PBEsol on HSE06 geometries gives Ir on Ga's site in InGaZnO4 (space group P2/m) (Ga and Zn ordered in rows, charge +1, spin 1/2, about Cs symmetry, nucleus: Ga with 5 O at 1.89 to 2.23 Å, 3.16 Å from the atom with the most spin) (remark: the isotropic part lacks core polarization) an isotropic ⁶⁹Ga hyperfine coupling a of -20.2 MHz and an axial ⁶⁹Ga hyperfine coupling b (A∥ = a + 2b) of 0.30 MHz. dielectric-dependent range-separated hybrid r2SCAN predicts that free-standing 2H-WSe₂ monolayer with Sn at the Se site (remark: a charge is only barely stable) has a most stable charge with Fermi level in mid gap of 0.00 e, a highest stable charge of 1 e and a lowest stable charge of -2 e. DFT-r2SCAN predicts that the asymmetric 48.9° grain boundary (1 -4 0)/(-10 -2 7) (Σ51) in L12 Al3Sc has an excess volume per area of 0.58 Å, a shortest Al-Al distance of 2.44 Å, a shortest Al-Sc distance of 2.66 Å and a shortest Sc-Sc distance of 3.24 Å. transition-state theory on RPBE with PBEsol's prefactor predicts that a single Mo adatom at a B step (with a triangular microfacet) of Pt(111) (remark: the same calculation in r2SCAN+rVV10 missed its lab check on barriers; the adatom is metastable, as it's lower once it enters or rearranges the surface) has a rate per path of hopping on the terrace (25 °C) of 9.6e+06 s⁻¹, a rate per path of hopping on the terrace (100 °C) of 1.4e+08 s⁻¹, a rate per path of hopping on the terrace (250 °C) of 2.8e+09 s⁻¹ and a rate per path of hopping on the terrace (400 °C) of 1.5e+10 s⁻¹. HSE06-D3(BJ) on r2SCAN+rVV10 geometries gives parallel-stacked bilayer MoS₂ in AbA AbA registry (compressive normal stress of 8 GPa across the layers, letters run bottom to top, capital letters denote anions) (remark: not checked against measurements; sensitive to the layer spacing, which this method didn't relax) an energy (enthalpy) relative to AbA BcB stacking of 383.35 meV per unit cell. DFT-HSE06 gives C-doped monoclinic Hf₀.₅Zr₀.₅O₂ (P21/c) with 6.25% of cation sites substituted (zero external stress, random alloy modelled by one Hf₁₅Zr₁₅C₂O₆₄ SQS) a mean static permittivity (at fixed strain) of 17.1, a lowest principal static permittivity (at fixed strain) of 15.1, a middle principal static permittivity (at fixed strain) of 17.7 and a highest principal static permittivity (at fixed strain) of 18.3. r2SCAN-D4//ωB97X-D3(BJ) gives the gas-phase dissociative ionization e⁻ + Ti(MeCp)Br3 → Ti(MeCp)Br2⁺ + Br + 2 e⁻ (remark: not checked against measurements) a thermochemical threshold energy at 0 K of 10.54 eV. B3LYP-D4/C-PCM predicts that the first transition state in the aqueous cleavage of the Si-O bond of Si(OPO(OH)2)(OSiH3)2-OSiH3 (a cluster model of SiO2) by water (3 further explicit waters, in pure water, associative path; at this point: Si-O forms) has a Si-O distance (bond to the leaving group) of 1.702 Å, a magnitude of the imaginary frequency of 65 cm-1, a Si-O distance (forming bond) of 2.144 Å and an angle between the forming bond and the bond to the leaving group of 180 degrees. r2SCAN-D4//ωB97X-D3(BJ) predicts that the CO⁺ + Ru(CO)₂(N₂) + 2e⁻ fragmentation channel of gas-phase Ru(CO)₃(N₂) under electron impact (remark: not checked against measurements) has a thermochemical threshold energy at 0 K of 15.74 eV. transition-state theory on rev-vdW-DF2//r2SCAN+rVV10 predicts that MoO2Cl2 adsorbed on a full inhibitor layer of acetic acid (bound by AcOH → C2H3O2* + ½ H2; 6.7 per nm²), less one molecule per cell, on bare Cu(111) (1.48 nm² cell) (remark: not checked against measurements; it binds more strongly between the inhibitors; rates may be too high at low temperature; with estimated vibrations) has a log10 of the rate constant of molecular desorption in s⁻¹ (250 °C) of 12.9. PBEsol ΔSCF on r2SCAN+rVV10 geometries gives a C atom (bonded to N and 3 C; C-N 1.50 Å, C-C 1.52 to 1.53 Å) of intact adsorbed W(NtBu)2(NMe2)2 on bare α-Al2O3(0001) (coverage 0.73 per nm²) (remark: not checked against measurements) a core-level C 1s binding-energy shift (relative to C bonded to N and 3 C in gaseous W(NtBu)2(NMe2)2) of 0.26 eV. transition-state theory with Eckart tunneling on PW6B95-D3(BJ)//ωB97X-D3(BJ) predicts that the gas-phase oxidative addition of SiH₂Cl₂ to RhCl(PF₃) to form Rh(SiH₂Cl)Cl₂(PF₃) (remark: the same calculation in ωB97M-V missed its lab check on rates; in ωB97M-V at 300 °C it's limited by collisions, so only an upper bound; needs a change of spin, so may be far slower; overstated, as the saddle lies below the reactants; may be far slower at low pressure) has a log10 of the rate constant in cm³ molecule⁻¹ s⁻¹ (100 °C, singlet path, high-pressure limit) of -9.6, a log10 of the rate constant in cm³ molecule⁻¹ s⁻¹ (200 °C, singlet path, high-pressure limit) of -9.5, a log10 of the rate constant in cm³ molecule⁻¹ s⁻¹ (300 °C, singlet path, high-pressure limit) of -9.5 and a log10 of the rate constant in cm³ molecule⁻¹ s⁻¹ (400 °C, singlet path, high-pressure limit) of -9.6. RPBE//rev-vdW-DF2 gives the reaction SiICH3* → SiCH3* + I* on Si-terminated Mo3Si(110) an activation barrier from the adsorbed reactant of 0.08 eV. r2SCAN on HSE06 geometries gives F on O's site next to N on O's site in wurtzite ZnO (space group P63mc) (charge +1, spin 1/2, about Cs symmetry, nucleus: N with 4 Zn at 1.91 to 2.04 Å, part of the defect and with the most spin) a quadrupole coupling eQVzz/h of ¹⁴N of 4.56 MHz and a net spin on the atom (in its Voronoi cell) of 0.583 electrons. harmonic transition-state theory on rev-vdW-DF2 predicts that AlHBr₂* dissociation to AlHBr* + Br* at the (110) surface of molybdenum (remark: this method missed its lab check on barriers; the saddle is mainly another motion than the bond's breaking) has a log10 of the forward rate constant in s⁻¹ (200 °C) of 12.0, a log10 of the forward rate constant in s⁻¹ (300 °C) of 12.1, a log10 of the forward rate constant in s⁻¹ (400 °C) of 12.1 and a log10 of the reaction probability per collision from the gas (300 °C) of 0.0. scalar-relativistic LDA gives an isolated neutral Cr–Mn atom pair (lowest-lying state found, central collision (b = 0), energy in the centre-of-mass frame) (remark: not checked against measurements) a distance of closest approach (at 1 eV) of 1.347 Å, a distance of closest approach (at 3 eV) of 1.300 Å, a distance of closest approach (at 10 eV) of 1.201 Å, a distance of closest approach (at 30 eV) of 1.064 Å, a distance of closest approach (at 100 eV) of 0.869 Å and a distance of closest approach (at 300 eV) of 0.685 Å.